{"formula": "B4P3N", "sg": "Imm2, orthorhombic", "xc": "GFN1-xTB (tight binding)", "harmonic mean of the directional hole effective masses [m_e]": 0.467, "maximum zone-centre vibrational frequency of the computational cell [cm^-1]": 1084}